According to GGA-PBEsol, TaFeBi (space group F-43m, cubic) has a mean electron mass of 0.37 electron masses.
According to GGA-PBEsol, HfTaN2 (space group P-6m2, hexagonal) has a density of states within about 0.4 eV of the Fermi level of 0.332 states/eV per atom.
At the LDA level, Ga at the Si position (Ga_Si) (site 2 of 2) in ordered Ge0.5Si2.5N4 (space group I-4, tetragonal) (1 in 10) (remark: doubtful) shows a net spin moment of the cell of 0.451 μB and a largest spin moment on one atom of 0.030 μB.
According to CHGNet 0.3.0 (machine-learned potential), a scheelite-type hafnium orthosilicate(001) slab (5.3 Å film) has a surface energy of 0.66 J/m².